First-principles data

PET-OMat-S (machine-learned potential) gives ordered Hf₀.₅Ti₂.₅Sn₂ (#83) a formation energy per atom of -0.3 eV/atom.
hybrid DFT (HSE06) predicts that HfRuGe (hafnium ruthenium germanide) (#189) has a calculated VBM–CBM gap of 0.0 eV.
DFT (LDA) predicts that intermetallic Cu₂InBi (#25) has a formation energy per atom of 0.3 eV/atom.
DFT (PBEsol) predicts that CoAl8 (I4/mmm) (remark: without LO-TO splitting) has a top zone-centre optical mode of 362 cm⁻¹.